Li2PrCoH8 (P-3m1)
functional: r2SCAN
Pr 5d electron count per atom (filled states): 1.8
Pr 5d-band center vs. VBM (occupied states): -2.69 eV
Co 3d electron count per atom (filled states): 8.0
Co 3d-band center vs. VBM (occupied states): -1.45 eV
H 1s electron count per atom (filled states): 1.3
H 1s-band center vs. VBM (occupied states): -3.14 eV

LaNi9In2 (P4/mbm)
functional: r2SCAN
La 5d electron count per atom (filled states): 2.5
occupied La 5d band center relative to the Fermi level: -2.83 eV
La 4f electron count per atom (filled states): 0.2
occupied La 4f band center relative to the Fermi level: -1.77 eV
Ni 3d electron count per atom (filled states): 8.8
occupied Ni 3d band center relative to the Fermi level: -2.03 eV

PrNdCu2O2S2 (P4mm)
functional: r2SCAN
Pr 5d electron count per atom (filled states): 1.4
Pr 5d-band center vs. VBM (occupied states): -3.93 eV
Nd 5d electron count per atom (filled states): 1.4
Nd 5d-band center vs. VBM (occupied states): -3.94 eV
Cu 3d electron count per atom (filled states): 9.8
Cu 3d-band center vs. VBM (occupied states): -2.05 eV

C14H6N4O7 (P2_1)
functional: r2SCAN+rVV10
N 2p electron count per atom (filled states): 2.5
N 2p-band center vs. VBM (occupied states): -5.61 eV

NaBiSn2S4 (Fmm2)
functional: r2SCAN
Bi 6s electron count per atom (filled states): 1.9
occupied Bi 6s band center relative to the Fermi level: -11.62 eV
Bi 6p electron count per atom (filled states): 2.2
Sn 5s electron count per atom (filled states): 1.9
occupied Sn 5s band center relative to the Fermi level: -6.26 eV
Sn 5p electron count per atom (filled states): 1.7

SrCe2PN5 (I4/mcm)
functional: r2SCAN
Ce 5d electron count per atom (filled states): 1.6
Ce 5d-band center vs. VBM (occupied states): -3.27 eV
Ce 4f electron count per atom (filled states): 1.0
Ce 4f-band center vs. VBM (occupied states): -1.50 eV
P 3p electron count per atom (filled states): 1.1
P 3p-band center vs. VBM (occupied states): -5.26 eV

Rb6Au4F (P4/mnc)
functional: r2SCAN
Rb 4p electron count per atom (filled states): 6.0
occupied Rb 4p band center relative to the Fermi level: -12.98 eV
Au 5d electron count per atom (filled states): 9.9
occupied Au 5d band center relative to the Fermi level: -4.06 eV
F 2p electron count per atom (filled states): 5.8
occupied F 2p band center relative to the Fermi level: -5.69 eV

BiZnF5 (C2/c)
functional: r2SCAN
Bi 6s electron count per atom (filled states): 1.9
Bi 6s-band center vs. VBM (occupied states): -7.35 eV
Bi 6p electron count per atom (filled states): 0.9
Bi 6p-band center vs. VBM (occupied states): -4.39 eV
Zn 3d electron count per atom (filled states): 9.9
Zn 3d-band center vs. VBM (occupied states): -3.66 eV

LiTlZrF6 (P-31c)
functional: r2SCAN
Tl 6s electron count per atom (filled states): 1.9
Tl 6s-band center vs. VBM (occupied states): -1.21 eV
Tl 6p electron count per atom (filled states): 0.3
Tl 6p-band center vs. VBM (occupied states): -3.05 eV
Zr 4d electron count per atom (filled states): 1.5
Zr 4d-band center vs. VBM (occupied states): -3.79 eV

ZrRu2Zn (P4/mmm)
functional: r2SCAN
Zr 4d electron count per atom (filled states): 3.0
occupied Zr 4d band center relative to the Fermi level: -2.78 eV
Ru 4d electron count per atom (filled states): 7.5
occupied Ru 4d band center relative to the Fermi level: -2.09 eV
Zn 3d electron count per atom (filled states): 9.9
occupied Zn 3d band center relative to the Fermi level: -6.82 eV

Bi2IrO6 (Pc)
functional: r2SCAN
O 2p electron count per atom (filled states): 4.9
occupied O 2p band center relative to the Fermi level: -3.39 eV

Fe3CoB4 (Pm)
functional: r2SCAN
Fe 3d electron count per atom (filled states): 6.7
occupied Fe 3d band center relative to the Fermi level: -3.07 eV
Co 3d electron count per atom (filled states): 7.8
occupied Co 3d band center relative to the Fermi level: -2.40 eV
B 2p electron count per atom (filled states): 2.7
occupied B 2p band center relative to the Fermi level: -5.74 eV